Task: estimate the derived from HSE06, and from the study of self-trapping (r2SCAN, with the carrier's self-interaction removed), with any spin-orbit correction result for lithium beryllium silicate (No. 82).
Answer: calculated band gap (including any spin-orbit correction) minus the self-trapped hole level depth 5.66 eV